Formula & System & Method & Remark & Result \\
\hline
wurtzite GaN with Sc on 41.7% of the cation sites & (0001) film at +2% biaxial strain, one quasi-random Ga28Sc20N48 cell, single domain & DFT-PBEsol & not checked against measurements & stiffness coefficient C11 250 GPa; stiffness coefficient C12 129 GPa; stiffness coefficient C13 118 GPa; stiffness coefficient C33 143 GPa; stiffness coefficient C44 83 GPa \\
Pca2_1 Hf0.5Zr0.5O2:Mo with 12.5% Mo and 6.25% charge-compensating vacancies, both on the cation sublattice & cell and ions relaxed to zero stress, single Zr14Hf12Mo4O64 SQS cell, single-domain state, 1 along the long axis, 3 along P measured from the fluorite phase & DFT (LDA) & not checked against measurements & stiffness coefficient C11 213 GPa; stiffness coefficient C22 299 GPa; stiffness coefficient C33 270 GPa; stiffness coefficient C23 79 GPa; stiffness coefficient C13 34 GPa; stiffness coefficient C12 87 GPa \\
wurtzite polymorph of AlN & (0001) film, -2% biaxial strain, single-domain & DFT (LDA) & not checked against measurements & stiffness coefficient C11 434 GPa; stiffness coefficient C12 174 GPa; stiffness coefficient C13 116 GPa; stiffness coefficient C33 432 GPa; stiffness coefficient C44 107 GPa \\
wz-GaN:Li,Si with 4.17% Li and 8.33% Si as percentages of all cation sites & zero pressure, one Ga42Si4Li2N48 SQS, single-domain state & DFT-r2SCAN & not checked against measurements & stiffness coefficient C11 352 GPa; stiffness coefficient C12 126 GPa; stiffness coefficient C13 92 GPa; stiffness coefficient C33 391 GPa; stiffness coefficient C44 98 GPa \\
wz-ZnO:Na,In with 4.17% Na and 4.17% In as percentages of all cation sites & zero pressure, one Zn44Na2In2O48 SQS, single-domain state & r2SCAN+rVV10 & not checked against measurements & stiffness coefficient C11 200 GPa; stiffness coefficient C12 127 GPa; stiffness coefficient C13 113 GPa; stiffness coefficient C33 199 GPa; stiffness coefficient C44 35 GPa \\
wurtzite Al0.67Sc0.33N doped with Si (18.8% of cation sites), charge-compensated by cation vacancies (6.25% of cation sites) & zero pressure, one Al20Sc16Si9N48 SQS, single-domain state & DFT-HSE06 & not checked against measurements & stiffness coefficient C11 294 GPa; stiffness coefficient C12 143 GPa; stiffness coefficient C13 119 GPa; stiffness coefficient C33 190 GPa; stiffness coefficient C44 104 GPa \\
Pb-doped polar orthorhombic Hf0.5Zr0.5O2 (Pca2₁) with Pb on 3.12% of cation sites and charge-compensating vacancies on 1.56% of O sites & cell and ions relaxed to zero stress, single Zr16Hf15PbO63 SQS cell, single-domain state, 1 along the long axis, 3 along P measured from the fluorite phase & r2SCAN+rVV10 & not checked against measurements & stiffness coefficient C11 373 GPa; stiffness coefficient C22 372 GPa; stiffness coefficient C33 370 GPa; stiffness coefficient C23 120 GPa; stiffness coefficient C13 108 GPa; stiffness coefficient C12 140 GPa \\
wurtzite-type AlN with yttrium substituted on 16.7% of the cation sites & (0001)-oriented film at +1% biaxial strain, single Al40Y8N48 special quasirandom structure, monodomain & r2SCAN+rVV10 & not checked against measurements & stiffness coefficient C11 306 GPa; stiffness coefficient C12 130 GPa; stiffness coefficient C13 115 GPa; stiffness coefficient C33 274 GPa; stiffness coefficient C44 101 GPa \\
wz-GaN:Ca,Hf with 4.17% Ca and 4.17% Hf as percentages of all cation sites & zero pressure, one Ga44Ca2Hf2N48 SQS, single-domain state & DFT-r2SCAN & not checked against measurements & stiffness coefficient C11 327 GPa; stiffness coefficient C12 132 GPa; stiffness coefficient C13 103 GPa; stiffness coefficient C33 340 GPa; stiffness coefficient C44 88 GPa \\
wurtzite AlN with Lu on 16.7% of the cation sites & (0001) film at 0% biaxial strain, one quasi-random Al40Lu8N48 cell, single domain & r2SCAN+rVV10 & not checked against measurements & stiffness coefficient C11 335 GPa; stiffness coefficient C12 142 GPa; stiffness coefficient C13 122 GPa; stiffness coefficient C33 291 GPa; stiffness coefficient C44 103 GPa \\
wz-AlN:Be,Sn with 8.33% Be and 8.33% Sn as percentages of all cation sites & zero pressure, one Al40Be4Sn4N48 SQS, single-domain state & DFT (LDA) & not checked against measurements & stiffness coefficient C11 373 GPa; stiffness coefficient C12 136 GPa; stiffness coefficient C13 112 GPa; stiffness coefficient C33 344 GPa; stiffness coefficient C44 107 GPa \\
wz-Al0.75Sc0.25N:Ca,Zr with 4.17% Ca and 4.17% Zr as percentages of all cation sites & zero pressure, one Al32Sc12Zr2Ca2N48 SQS, single-domain state & DFT-HSE06 & not checked against measurements & stiffness coefficient C11 301 GPa; stiffness coefficient C12 146 GPa; stiffness coefficient C13 129 GPa; stiffness coefficient C33 224 GPa; stiffness coefficient C44 98 GPa \\